Task: estimate the vdW-DF2 result for hexagonal Pd2SbY (#194).
Answer: density of states within about 0.2 eV of the Fermi level 0.611 states/eV per atom

Q: What does r²SCAN+SOC give for tetragonal AgPtY2(110) (#123) (7.4 Å film) (remark: doubtful)?
A: The density of states within about 0.2 eV of the Fermi level is 0.654 states/eV per atom.

Task: estimate the PBEsol+SOC result for EuCd2Sb2 (P-3m1).
Answer: density of states within about 0.2 eV of the Fermi level 0.783 states/eV per atom, largest spin moment on one atom 6.569 μB and largest orbital moment on one atom, in size 0.209 μB

Task: estimate the HSE result for a (001) slab of Hf2Zn3 (about 8 Å thick, with Hg for the outermost Zn).
Answer: density of states within about 0.2 eV of the Fermi level 0.659 states/eV per atom